Computed values

With DFT-LDA, we obtain for IrCo₂Ni (11-20) (P-6m2, #187) (thickness t = 5.2 Å) a density of states within about 0.2 eV of the Fermi level of 1.766 states/eV per atom, a spin polarisation near the Fermi level of -39.69 % and a largest spin moment on one atom of 1.901 μB. Calculations on L12 Pu₃Ga (111) (thickness t = 7.7 Å) with DFT-LDA (remark: not the ground state) yield a density of states within about 0.2 eV of the Fermi level of 3.863 states/eV per atom and a spin polarisation near the Fermi level of 69.32 %. Calculations on the (111) surface of Y6In2N (Fm-3m) (16.6 Å film) with r2SCAN+D3(BJ)-ATM yield a density of states within about 0.2 eV of the Fermi level of 0.923 states/eV per atom. With HSE12s, we obtain for LaRh₂Si₂N (100) (I4/mmm, #139) (thickness t = 6.0 Å) a density of states within about 0.2 eV of the Fermi level of 0.391 states/eV per atom.